| Compound | Space group | Case | Theory | Remark | Result |
|---|---|---|---|---|---|
| subsurface interstitial Cl under the Si-terminated C49-TiSi2(021) surface | - | axes a < c < b, 1.2 Cl atoms/nm², most stable site up to 2.37 Å deep | rev-vdW-DF2 | this method missed its lab check on pure metals; the real surface would probably be partly covered by its own adatoms; metastable, as a structure with a displaced host atom lies over 1 eV lower | ΔE_abs(Cl) vs. HCl(g) − ½ H2(g) (< 0 exothermic) 5.09 eV; energy referenced to chlorine adsorbed on the surface 6.52 eV |
| adsorbed CH3OH → adsorbed CH3O + adsorbed H on θ-CuAl2(101) with Al/Cu termination | - | - | RPBE//rev-vdW-DF2 | - | activation barrier relative to the adsorbed reactant 0.51 eV; apparent activation energy relative to the gas-phase reactant 0.27 eV |
| diamond-cubic Ge | Fd-3m | Al on Ge's site next to N on Ge's site, at the measured lattice, charge -1, spin 1/2, about Cs symmetry, nucleus: Ge with 4 Ge at 2.44 to 2.45 Å, 2.45 Å from the atom with the most spin, mean of 2 alike | HSE06 | this charge is never the stable one; the isotropic part lacks core polarization | ⁷³Ge principal hyperfine coupling constant of smallest magnitude -3.21 MHz; ⁷³Ge hyperfine principal value A2 (ordered by magnitude) -4.14 MHz; ⁷³Ge principal hyperfine coupling constant (largest in magnitude) -9.67 MHz |
| C interstitial near the SiO2/4H-SiC(11-20) interface | - | 0.7 Å deep in a-SiO2 from interface 2, 1 C + 1 O bonded in charge state +2, 1 O + 2 Si bonded in charge state -2 | HSE06 | one site in one model; includes a wider rearrangement of the stack; the defect moves or rebonds away from this site; its depth differs with its charge; this method missed its lab check | effective correlation energy U for defect charge q = -1 1.57 eV |
| O-precovered Ru(0001) (0.25 ML, hcp sites, 2×2) | - | surface Ru atom (bonded to O and 9 Ru, and to N of the adsorbate; 1.0 Å below the adsorbate-free surface's top heavy atom) beside intact adsorbed SiH2(NEt2)2, 0.57 nm⁻² coverage | r2SCAN+rVV10 | partly dissociated, with a bond stretched by over 18%; at best metastable, as a reacted form is lower; a bond of the surface opens | ruthenium–oxygen bond length 2.02 Å; shortest Ru–Ru bond length 2.68 Å; length of the longest ruthenium–ruthenium bond 2.86 Å; Ru–N bond length to the adsorbate 2.42 Å |
| 4H-silicon carbide | P63mc, hexagonal | Ti–N complex (Ti_Si–N_C), 4H polytype, charge 0, spin 1/2, on the hexagonal site of C and the quasi-cubic site of Si, about Cs symmetry, nucleus: Si with 4 C at 1.85 to 1.91 Å, 3.22 Å from the atom with the most spin | DD-PBE0 on HSE06 geometries | - | net unpaired spin inside the atomic Voronoi polyhedron 0.013 electrons |
| an extra Au atom in amorphous Si2N2O | - | Fermi level at mid-gap | DD-PBE0 on r2SCAN geometries | not checked against measurements; a learned potential made the glass; no lower charge was tried | preferred charge state -1 e |
| the reactant complex of the gas-phase abstraction Rh(MeCp)(chd) + NH2 → Rh(cyclo[C(CH2)CHCHCHCH])(chd) + NH3 | - | doublet; chd: 1,3-cyclohexadiene | ωB97X-D3(BJ) | - | C–H distance (bond broken in the reaction) 1.10 Å; Mayer bond order for the carbon–hydrogen bond that undergoes cleavage in the reaction 0.96; N-H internuclear distance for the bond formed in going from reactants to products 6.30 Å; N-H MBO (bond formed on reaction) 0.00 |
| homogeneous gas-phase reaction in which SiH2(CH3)(N(CH3)2) exchanges a ligand with Al(CH3)3 to yield SiH(CH3)2(N(CH3)2) and AlH(CH3)2 | - | - | transition-state theory with Eckart tunneling on PBE0-D3(BJ)//ωB97X-D3(BJ) | not checked against measurements | log₁₀ of the rate coefficient in cm³ molecule⁻¹ s⁻¹ at 100 °C in the high-pressure limit -21.6; log₁₀ of the rate coefficient in cm³ molecule⁻¹ s⁻¹ at 200 °C in the high-pressure limit -20.4; log₁₀ of the rate coefficient in cm³ molecule⁻¹ s⁻¹ at 300 °C in the high-pressure limit -19.5; log₁₀ of the rate coefficient in cm³ molecule⁻¹ s⁻¹ at 400 °C in the high-pressure limit -18.9 |
| cubic ZrC (zirconium carbide) | Fm-3m, cubic | vacancy-mediated migration of Ta, on the Zr sublattice, in a pair with one Zr vacancy | optB86b-vdW on r2SCAN geometries | the same calculation in r2SCAN missed its lab check; a lower path may be missing | activation energy of diffusion at a fixed vacancy concentration 5.34 eV |
| ferroelectric orthorhombic hafnium oxide | - | O self-interstitial, total magnetic moment 1 μB for q = -1 and 0 μB for q = -2 | DD-r2SCAN | one charge is never the lowest (negative U); such values missed their lab check | free-to-bound emission linewidth at 0 K (electron capture in charge state -1) 0.65 eV; 0 K emission peak width (FWHM) for capture of a VBM hole by the -2 charge state 0.52 eV |
| Ga-Zn-O in the amorphous phase (Ga:Zn at. ratio 1:1) | - | O atom (bonded to 1 Ga and 2 Zn; 2.79 Å from the defect) at an O vacancy (charge 0; the missing O was bonded to 1 Ga and 2 Zn; nearest metals Zn at 1.4 Å, Ga at 1.7 Å, Zn at 1.9 Å, Ga at 3.1 Å and Ga at 3.4 Å) | HSE06 on r2SCAN geometries | such values missed their lab check; a learned potential made the glass | oxygen-17 quadrupolar coupling C_Q 4.34 MHz |
| amorphous In-Ga oxide (In:Ga = 3:1) | - | O atom (bonded to 3 In at 2.09 to 2.10 Å), defect-free, quenched sample 7 | LAK on r2SCAN geometries | such values missed their lab check; a learned potential made the glass | oxygen-17 quadrupolar coupling C_Q 3.32 MHz |
| a single Ag adatom at a B step (with a triangular microfacet) of Ti(0001) | - | - | transition-state theory on PBEsol | the same calculation in r2SCAN+rVV10 missed its lab check on barriers; only a scale, as the barrier is under 3 kT | terrace hopping rate per path at 25 °C 4.6e+11 s⁻¹; terrace hopping rate per path at 100 °C 5.8e+11 s⁻¹; terrace hopping rate per path at 250 °C 7.5e+11 s⁻¹; terrace hopping rate per path at 400 °C 8.7e+11 s⁻¹ |
| bare Mo(110) | - | F atom (bonded to C) of intact adsorbed CF3, coverage 0.89 per nm² | PBEsol ΔSCF on r2SCAN+rVV10 geometries | not checked against measurements | F 1s binding energy shift relative to F bonded to H in gas-phase HF (work function of the adsorbate-free surface added) -2.59 eV |
| sinoite (disilicon dinitride oxide) | - | Cr substitutional on Si, charge -1, spin 3/2, about C1 symmetry, nucleus: Si with 1 O at 1.63 Å and 3 N at 1.68 to 1.74 Å, 3.17 Å from the atom with the most spin | HSE06 | the isotropic part lacks core polarization | ²⁹Si HFC Axx (principal value of smallest magnitude) -8.26 MHz; middle principal silicon-29 HFC value by magnitude -8.61 MHz; ²⁹Si A-tensor eigenvalue of greatest magnitude -10.8 MHz |